* amorphous-phase InGaZnO4, O atom (bonded to 1 In and 2 Ga; 2.76 Å from the defect) at interstitial H (charge -1; as H on metal; nearest metals Zn at 1.7 Å, Ga at 1.9 Å, In at 3.0 Å, In at 3.3 Å and Zn at 3.4 Å): HSE06 on r²SCAN geometries (remark: such values missed their lab check; a learned potential made the glass; usually not the lowest form at this charge) ¹⁷O quadrupolar coupling constant C_Q 6.08 MHz